{"formula": "monoclinic ordered HfS1.5Se0.5", "sg": "Pm", "case": "nanosheet, number of layers: 2", "xc": "MGGAC", "computed smallest direct gap [eV]": 1.511}
{"formula": "monoclinic Cu2Ag7", "sg": "C2/m", "case": "neutral vacancy on the silver sublattice (V_Ag) (site 4 of 4), Cu-rich limit, 27-atom supercell", "xc": "HSE06", "remark": "doubtful: it includes the strain energy of another functional's geometry", "defect formation energy [eV]": 0.90}
{"formula": "monoclinic SnHfS2Se2", "sg": "C2/m", "case": "bromine-for-sulfur substitution (Br_S) (next to 3 Sn), sublattice concentration 1/8", "xc": "r2SCAN+D3(BJ)", "substitution energy [eV]": -0.01}
{"formula": "rhombohedral Al3Ag4", "sg": "R3", "case": "neutral vacancy on the silver sublattice (V_Ag) (site 1 of 2), periodic cell with 28 atoms", "xc": "r2SCAN", "density of states within about 0.4 eV of the Fermi level [states/eV per atom]": 0.293}
{"formula": "monoclinic Y2OBr2", "sg": "C2/m", "case": "nanosheet, 1-layer slab", "xc": "LDA", "remark": "doubtful: it includes the strain energy of another functional's geometry", "energy of formation [eV per atom]": -2.60}
{"formula": "tetragonal MnCd4S4Se", "sg": "I-4", "case": "phosphorus-for-sulfur substitution (P_S), P doping level: 8.33%", "xc": "revTPSS", "net spin moment of the cell [μB]": 14, "largest spin moment on one atom [μB]": 4.233}
{"formula": "tetragonal In2Mg6Sr", "sg": "P4/mmm", "xc": "MS-B86bl", "density of states within about 0.4 eV of the Fermi level [states/eV per atom]": 0.422}
{"formula": "triclinic Sb2SnSe5", "sg": "P1", "case": "neutral vacancy on the antimony sublattice (V_Sb) (site 1 of 2), pure-element reservoirs, 32-atom supercell", "xc": "rVV10", "defect formation energy [eV]": 1.25}
{"formula": "Mn3Pd12Sb", "sg": "P4/mmm", "case": "neutral Sb-on-Mn antisite (site 2 of 2), 32-atom cell, from the pure elements", "xc": "MACE-MPA-0 (machine-learned potential)", "defect formation energy [eV]": -0.65}
{"formula": "tetragonal In2CuPSe2 (100) surface", "sg": "I-4m2", "case": "4.1 Å slab", "xc": "HSE06", "electron affinity [eV]": 3.96}
{"formula": "Fe5Pt2Pd2Ni", "sg": "P4mm", "xc": "EAM (force field)", "volume [Å³ per atom]": 12.7}
{"formula": "rhombohedral AgCo2Ir", "sg": "R-3m", "xc": "PET-OMat-S (machine-learned potential)", "bulk modulus [GPa]": 171}
{"formula": "monoclinic BiLaO4 (001) surface", "sg": "C2/c", "case": "10.3 Å slab", "xc": "r2SCAN", "electron affinity [eV]": 4.81}
{"formula": "HfGe2BiO8", "case": "(100) slab, thickness ≈ 10 Å, Se substituted for the outermost O", "xc": "PBEsol", "mean distance to the nearest neighbour [Å]": 1.883, "height between the outermost atoms [Å]": 11.23, "distance from a replaced site to the nearest atom of the rest of the film [Å]": 2.325}
{"formula": "orthorhombic Al7CoTa2Ti2", "sg": "Imm2", "case": "neutral hydrogen in an interstitial position (H_i), periodic cell with 24 atoms", "xc": "HSE06", "density of states within about 0.4 eV of the Fermi level [states/eV per atom]": 0.348, "spin polarisation near the Fermi level [%]": -2.16, "net spin moment of the cell [μB]": 3.617, "largest spin moment on one atom [μB]": 1.938}
{"formula": "ScSiGeTaO8", "sg": "I-4m2", "xc": "PBEsol", "energy of formation [eV per atom]": -2.76}
{"formula": "rhombohedral ReIn6O12", "sg": "R-3", "case": "neutral vacancy on the oxygen sublattice (V_O) (3-fold site), periodic cell with 38 atoms", "xc": "revM06", "remark": "doubtful", "computed widest gap near the Fermi level [eV]": 2.927}
{"formula": "tetragonal GaReSi", "sg": "P4/nmm", "xc": "r2SCAN", "volume [Å³ per atom]": 13.6}
{"formula": "tetragonal SrTiO3", "sg": "I4/mcm", "case": "Zn substituting for Ti, 1 in 8", "xc": "r2SCAN+rVV10", "net spin moment of the cell [μB]": 2, "largest spin moment on one atom [μB]": 0.188}
{"formula": "Zr2IrZn", "sg": "P21/m", "case": "(010) surface, 4.3 Å film", "xc": "PBEsol", "density of states within about 0.2 eV of the Fermi level [states/eV per atom]": 0.906}
{"formula": "orthorhombic NiIr", "sg": "Pmmn", "xc": "TM", "computed band gap [eV]": 0.00}
{"formula": "monoclinic Co2Ir3W (110) surface", "sg": "C2/m", "case": "5.1 Å slab", "xc": "HSE06", "remark": "doubtful: it includes the strain energy of another functional's geometry", "surface energy [J/m²]": 2.77}
{"formula": "monoclinic W4CrNb5", "sg": "Cm", "xc": "r2SCAN", "volume [Å³ per atom]": 16.4}
{"formula": "tetragonal TaCs2OCl5", "sg": "I4mm", "case": "neutral native cesium interstitial (Cs_i), periodic cell with 36 atoms", "xc": "PBEsol", "remark": "doubtful", "net spin moment of the cell [μB]": 0.500, "largest spin moment on one atom [μB]": 0.123}
{"formula": "tetragonal CuNiMg4", "sg": "P4/mcc", "case": "lithium-for-magnesium substitution (Li_Mg), Li doping level: 12.5%", "xc": "r2SCAN", "lattice constant a [Å]": 6.264, "lattice constant c [Å]": 5.218, "mean distance from the doped site to its 4 nearest neighbours [Å]": 2.663, "change in volume per atom [%]": -1.596}
{"formula": "tetragonal WTi2Ge2", "sg": "P4/mbm", "case": "zirconium-for-titanium substitution (Zr_Ti), sublattice concentration 1/12", "xc": "r2SCAN", "lattice constant a [Å]": 6.651, "lattice constant c [Å]": 3.546, "mean distance from the doped site to its 6 nearest neighbours [Å]": 2.716, "change in volume per atom [%]": 1.367}
{"formula": "TaNb2N3", "sg": "P-3m1", "case": "P substituting for N (site 4 of 4), 1 in 24", "xc": "PBEsol", "substitution energy [eV]": 3.79}
{"formula": "orthorhombic HgMg2S3 (010) surface", "sg": "Fdd2", "case": "18.2 Å slab", "xc": "LAK", "computed band gap [eV]": 2.60}
{"formula": "monoclinic ordered Ga0.75Al0.25P0.5As0.5", "sg": "Pm", "xc": "HSE06", "computed widest gap near the Fermi level [eV]": 2.048, "computed gap between filled and empty levels [eV]": 2.048}
{"formula": "tetragonal Zr2N2O (100) surface", "sg": "I4/mmm", "case": "12.0 Å slab", "xc": "HSE06", "electron affinity [eV]": 2.23}
{"formula": "cubic CaSrGe", "sg": "F-43m", "xc": "PET-OMat-S+D3(BJ) (machine-learned potential)", "shear modulus (Hill average) [GPa]": 19.84, "Young's modulus (Hill average) [GPa]": 49.26, "elastic constant C11 [GPa]": 71.49, "elastic constant C12 [GPa]": 11.88, "elastic constant C44 [GPa]": 15.02, "Poisson's ratio (Hill average)": 0.241}
{"formula": "monoclinic Pb8Sc3Zr5", "sg": "Cm", "xc": "SCAN", "density of states within about 0.4 eV of the Fermi level [states/eV per atom]": 0.476}